Computed values

| Formula | Case | Theory | Remark | Hafnium–oxygen bond length [Å] | Hafnium–chlorine bond length [Å] | Shortest Hf–O bond length to the surface [Å] | Length of the longest bond from hafnium to surface oxygen [Å] | Vertical distance above the highest heavy atom of the adsorbate-free surface [Å] |
|---|---|---|---|---|---|---|---|---|
| amorphous SiO2 surface with OH at an areal density of 4.1 nm⁻² | Hf atom (in ClHHfO; bonded to O and Cl, and to 3 O of the surface) of the adsorbed product of the step (O)2HfCl2* + H2O → (O)2HfCl(OH)* + HCl (earlier: HfCl4 binds at O-H and loses Cl as HCl, then the grafted group loses Cl as HCl to another O-H), coverage 0.69 × 10¹⁴ cm⁻² | r2SCAN+rVV10 | one small patch, and a learned potential made the glass; the surface is metastable, as it has a lower form; the product may have lower forms | 1.90 | 2.47 | 1.92 | 2.41 | 0.6 |